With PBEsol+D3, we obtain for an ultrathin sheet of monoclinic BiInSe3 in No. 11 (1 monolayer) an E_vac − E_VBM of 5.72 eV.
Calculations on thortveitite-type magnesium pyrophosphate(110) surface (10.0 Å thick) with DFT-PBE yield an electron affinity of 2.41 eV.